Q: What does HSE06 on r2SCAN+rVV10 geometries give for a polar o-phase (Pca21) HfO2 (011) film with 8 layers of metal ions and vacuum on both sides (polar c axis, 1 O adsorbed as peroxide per 37 Å² cell on each surface) (remark: not checked against measurements; it may have no barrier to the lower form; only metastable; the k-mesh can miss a band edge)?
A: The ionization energy (IE) of the surface toward which the polarization points is 6.14 eV, the ionization energy of the negative polar surface is 7.40 eV, the P+ surface electron affinity is 1.82 eV, the EA (negative polar face) is 3.07 eV and the theoretical bandgap (counting any surface states) is 4.32 eV.

Task: estimate the RPBE//r2SCAN+rVV10 result for the reaction InCl3* → In vacancy + InCl3(g) at a top In atom (originally bonded to 3 O and 3 F) on fluorinated bixbyite In2O3(111), with 3.4 F per nm² (1.78 nm² cell) (remark: not checked against measurements; a state may be metastable).
Answer: desorption energy of the volatile etch product 2.57 eV

Q: What does LDA on r2SCAN+rVV10 geometries give for a free-standing (100) slab of antipolar orthorhombic (Pbca) ZrO2 with 6 cation layers (Miller indices referred to a 10.1 × 5.3 × 5.1 Å cell, 2 NH3 adsorbed per 27 Å² surface cell on each side) (remark: not checked against measurements)?
A: The surface energy per unit area (mean of both faces, relative to the crystal and free NH3 at 0 K) is 0.05 J/m^2, the relative energy (references: bulk monoclinic P21/c and free NH3, 0 K) is 39.5 meV per cation, the polymorph energy of the bulk from which the slab was cut, measured from the monoclinic (P21/c) bulk is 26.4 meV per cation and the ΔE per adsorbed NH3 with respect to the clean film (negative when adsorption is favored) is -1.589 eV.

Task: estimate the r2SCAN + Kubo-Greenwood on PBEsol geometries result for randomly placed Mo vacancies in Al5Mo (R-3c) (6.2 per 100 lattice sites, or 38% of the Mo sites, atoms at rest, averaged over directions) (remark: not checked against measurements).
Answer: residual electrical resistivity 146 micro-ohm cm and residual electrical resistivity normalized by defect concentration 23 μΩ cm per % of sites

Q: What does HSE06 on r2SCAN geometries give for a Ga atom (with a share of the trapped electrons; neighbours O at 1.94, 1.94 and 2.23 Å; H at 1.76 Å; nearest metal Ga at 2.50 Å; 1.74 Å from the defect) at an O vacancy holding one H (charge -1; as H on metal; the missing O was bonded to 2 Ga and 2 Zn; nearest metals Ga at 1.1 Å, Ga at 1.7 Å, Zn at 2.5 Å, Ga at 3.2 Å and Zn at 3.4 Å) in amorphous Ga-Zn-O with Ga:Zn = 2:1 (remark: such values missed their lab check; a learned potential made the glass; metals trap two of the electrons, and in HSE06 such forms are almost never as stable as charge +1; includes a lasting rearrangement of the glass; the sign means little, as η is near 1)?
A: The ⁷¹Ga quadrupolar coupling constant C_Q is -18.3 MHz and the EFG tensor asymmetry is 0.90.

Q: What does ωB97M-V//PBE0-D3(BJ) give for the gas-phase reaction AlMe2(CF3) → AlMe2 + CF3 (remark: not checked against measurements)?
A: The bond dissociation energy at 298 K (as an enthalpy) is 358.9 kJ/mol, the ΔG_rxn at 298 K and 1 bar is 313 kJ/mol, the ΔG_rxn at 500 K and 1 bar is 280 kJ/mol and the ΔG_rxn at 700 K and 1 bar is 248 kJ/mol.

Q: What does LAK + Boltzmann transport with a constant mean free path give for tetragonal tungsten hemiboride (W2B) (I4/mcm, #140) (at the r2SCAN equilibrium geometry) (remark: not checked against measurements; the lattice has imaginary phonons at 295 K in one or more functionals)?
A: The three-axis average of the transverse orbital MR at a field-mean free path product of 100 T nm is 1.7 %, the three-axis average of the transverse orbital MR at a field-mean free path product of 1000 T nm is 39 %, the longitudinal orbital magnetoresistance Δρ/ρ at Bℓ = 100 T nm, averaged over three axes is 0.57 % and the longitudinal orbital magnetoresistance Δρ/ρ at Bℓ = 1000 T nm, averaged over three axes is 12 %.

Q: What does r2SCAN+rVV10+SOC give for Mo substitutional at the S site of freestanding single-layer 2H-WS2 (remark: such values missed their lab check)?
A: The (+/0) CTL above the VBM is 0.09 eV, the (+/0) CTL below the CBM is 1.62 eV, the charge-state transition energy E(+1/0) on the absolute vacuum scale is -5.63 eV, the (0/−) CTL above the VBM is 1.30 eV, the (0/−) CTL below the CBM is 0.41 eV and the charge-state transition energy E(0/-1) on the absolute vacuum scale is -4.42 eV.

Q: What does r2SCAN+rVV10 give for SiMe3Cl adsorbed on Ru(0001), with a full layer of H in fcc hollows (0.99 intact molecules per nm²)?
A: The Bader charge on the adsorbate (net, positive for electron loss) is -0.01 e and the Δφ upon adsorption is -0.44 eV.

Task: estimate the HSE06 on r2SCAN geometries result for an O atom (bonded to 4 In; 3.67 Å from the defect) at an O vacancy (charge +2; the missing O was bonded to 3 In and 1 Ga; nearest metals In at 2.2 Å, Ga at 2.3 Å, In at 2.3 Å, In at 2.8 Å and Ga at 3.1 Å) in amorphous In-Ga-O with In:Ga = 3:1 (remark: such values missed their lab check; a learned potential made the glass).
Answer: ¹⁷O NMR quadrupolar coupling parameter C_Q 2.35 MHz

Q: What does PBEsol + transition-state theory with r2SCAN vibrations give for a Cu self-interstitial in tetragonal copper dialuminide (CuAl2) (I4/mcm, #140) (remark: the same calculation in r2SCAN missed its lab check on diffusion in compounds)?
A: The log10 of the defect diffusivity in the basal plane in cm²/s at 300 °C is -12.0.

Task: estimate the ωB97M-V//ωB97X-D3(BJ) result for the gas-phase ion-pair formation e⁻ + SnF(NH2)3 → SnF(NH2)2⁺ + NH2⁻ + e⁻ (remark: not checked against measurements).
Answer: thermochemical threshold at 0 K 10.01 eV

Q: What does r2SCAN+rVV10 give for the band of the symmetric Si-H stretch of SiH3 bonded to Si (one mode per cell) at the reacting site before the step Si2H5* → SiH* + SiH4(g) (at two bonded surface atoms (Si-Si2H5 and Si-H)) on otherwise H-passivated (110) surface of Si (cell covering 1.3 square nanometres)?
A: The mean length of the bonds involved in the stretch is 1.485 angstrom and the Cartesian interatomic force constant along the bond is 16.6 eV/Å².

Q: What does DFT-PBEsol give for YAuIn (P-62m) (r2SCAN structure)?
A: The average Fermi velocity is 5.43 ×10⁵ m/s.

Q: What does hybrid DFT (HSE06) give for a Mo vacancy in a stack of amorphous Al2O3 between Mo(110) electrodes (4.4 Å inside the electrode from interface 1, at a site bonded to 14 Mo, 8.9×10¹³ per cm²) (remark: one site in one model; a hybrid's energy for a metal is a doubtful reference; not checked against measurements)?
A: The formation energy at the electrode's Fermi level (against bcc Mo) is 3.73 eV.

Task: estimate the ωB97M-V//ωB97X-D3(BJ) result for gaseous AlHBr2 (name: dibromohydridoaluminium).
Answer: cation relaxation energy (E_relaxed − E_neutral geometry) -0.65 eV

Q: What does DD-r2SCAN give for a Zr substitutional on Al in w-aluminium nitride (global-minimum configuration found for each charge state) (remark: not checked against measurements)?
A: The defect relaxation volume in charge state -1 at E_F = E_VBM is 11.2 Å^3, the ΔV_rel (q = -1, E_F = E_C) is 4.2 Å^3, the dE_f/dε_∥ ((001) biaxial strain, tension positive, charge state -1, E_F = E_VBM) is -428 meV/% and the ∂E_form/∂ε for [100] uniaxial loading with free lateral relaxation, tensile strain positive, charge -1, Fermi energy at the VBM is -152 meV/%.

Task: estimate the rev-vdW-DF2 result for CHC(CF3)O* + O* → CC(CF3)O* + OH* on Rh(211) (remark: this method missed its lab check).
Answer: barrier height from the separately adsorbed reactants 0.79 eV

Q: What does a collision-limit estimate on PBE0-D3(BJ) give for the gas-phase reaction Ba(guan)2 → Ba(guan) + guan (guan: N,N'-diisopropyl-2-dimethylamidoguanidinato) (remark: not checked against measurements)?
A: The log10 of an upper bound on the high-pressure rate constant in s⁻¹ at 200 °C is -19.7, the log10 of an upper bound on the high-pressure rate constant in s⁻¹ at 300 °C is -12.6 and the log10 of an upper bound on the high-pressure rate constant in s⁻¹ at 400 °C is -7.6.

Task: estimate the DFT-PBEsol result for polar orthorhombic (Pca21) Hf0.25Zr0.75O2 with Sc on 6.25% of the cation sites and compensating vacancies on 1.56% of the O sites (stress-free, one quasi-random Zr23Hf7Sc2O63 cell) (remark: not checked against measurements).
Answer: arithmetic mean of the Voigt and Reuss bulk moduli 208 GPa and shear modulus (Voigt–Reuss–Hill average) 99 GPa

Q: What does ωB97M-V//ωB97X-D3(BJ) give for the gas-phase dissociation CF3CF=CH2⁺ → CF3CCH2 + F⁺ (parent molecule: 2,3,3,3-tetrafluoropropene) (remark: not checked against measurements)?
A: The D(0 K) is 12.12 eV.

Q: What does rev-vdW-DF2 give for titanium interstitial embedded in the layer of an unsupported 2H-MoSe2 monolayer (remark: the same atoms are lower as another defect; not checked against measurements)?
A: The neutral-defect formation energy with μ_Ti from hcp Ti is 2.53 eV.

Task: estimate the optB88-vdW//rev-vdW-DF2 result for BN on the Al/Ir-terminated (110) surface of IrAl (remark: the same calculation in rev-vdW-DF2 missed its lab check).
Answer: ΔE_f (vs. BH3(g), NH3(g), H2(g)) -0.72 eV

Q: What does r2SCAN+rVV10 give for Pca2₁ HfO2 with 6.25% Al on cation sites, compensated by vacancies on 1.56% of O sites ((001) layer biaxially strained by -3%, one Hf30Al2O63 quasirandom cell, no configurational averaging)?
A: The mass density is 10.573 g/cm³ and the effective polar phonon frequency is 315 cm-1.

Q: What does ωB97X-D3(BJ) give for gaseous IrCl2(OH) (name: dichloro(hydroxo)iridium) (remark: a ground state's spin is unsure)?
A: The Ir–Cl distance (center to ligand) is 2.173 angstrom, the R_Ir–O is 1.816 angstrom, the bond angle ∠(Cl–Ir–Cl) is 112 degrees and the bond angle ∠(Cl–Ir–O) is 121 degrees.

Q: What does ωB97M-V//r2SCAN+rVV10 give for the reaction Mg* + 2 F* + 2 Hacac(g) → Mg vacancy + Mg(acac)2(g) + 2 HF(g) at a top Mg atom (originally bonded to 5 F) on MgF2(110) (1.58 nm² cell) (remark: r2SCAN+rVV10 missed its lab check on which materials etch)?
A: The overall reaction energy, normalized per atom removed is 4.32 eV.

Q: What does HSE06 on r2SCAN+rVV10 geometries give for the WSe2 monolayer supported on a polar α-In2Se3-like Ga2Se3 monolayer (cells: 2×2 on √3×√3, twist: 30°, polar layer: strained to match, dipole away from WSe2, sixfold side at the interface) (remark: not checked against measurements)?
A: The theoretical bandgap is 0.70 eV.

Q: What does r2SCAN+rVV10 give for wurtzite AlN alloyed with Sc at 25% of the cation sites (film orientation (0001), 0% biaxial strain, single quasi-random Al36Sc12N48 supercell, mono-domain)?
A: The clamped-ion e33 is -0.50 C m⁻², the ionic contribution to the piezoelectric coefficient e33 is 2.75 C m⁻² and the clamped-ion elastic constant C33 is 389 GPa.

Task: estimate the RPBE//r2SCAN+rVV10 result for the etch step CCl4(g) → CCl3 (near the surface, with no covalent bond to it) + Cl (on 1 Al) (CCl4 breaking its C-Cl bond) on bare Al(111) surface (simulation cell with a 1.10 nm² cross-section parallel to the surface) (remark: not checked against measurements; the path was followed in a higher electronic state).
Answer: activation energy from the adsorbed state 0.15 eV, energy of the transition state relative to the isolated reactants 0.33 eV, transition-state energy relative to the final state, E_TS − E_FS 0.76 eV and overall activation energy, taken as the largest climb from any state to a later one 0.33 eV

Q: What does rev-vdW-DF2 give for the W(110) surface with adsorbed W(N(CH3)2)?
A: The Bader charge on the adsorbate (net) is -0.31 e, the adsorption-induced work function change at a coverage of one adsorbate per 1.14 nm² is -0.86 eV and the upper end of the adsorbate's harmonic vibrational spectrum is 2990 cm-1.

Q: What does PBE0-D3(BJ)/SMD//B3LYP-D4 give for hydrolysis of the Ge–Si bond in the SiGe cluster model GeH2(SiH3)-SiH3 by H2O in aqueous solution (adduct-free direct route in pure H₂O, 3 explicit waters in addition to the reactants) (remark: this method missed its lab check; ωB97M-V's barriers for Ge and SiGe are far above those from measured etch rates)?
A: The Δ‡G at 25 °C (greatest increase from the reactants or any preceding local minimum) is 195.4 kJ/mol and the lg(k/s⁻¹) per bond from Eyring theory in pure H2O at 25 °C is -21.4.

Q: What does r2SCAN with HSE06 band edges give for the Ag interstitial in α-quartz silicon(IV) oxide (remark: a lower state may be missing)?
A: The zero-phonon line for hole capture in charge state -1 is 5.97 eV, the structural relaxation energy after a defect of charge -1 captures a hole is 1.16 eV, the mean phonon energy of the q → q + 1 hole-capture transition with q = -1 is 74 meV, the lower bound on the HR factor for hole capture at charge -1 is 15.8, the classical hole capture barrier from the configuration coordinate diagram (initial charge -1) is 4.96 eV and the spectral width of the emission at T = 300 K (h⁺ capture, initial q = -1) is 0.73 eV.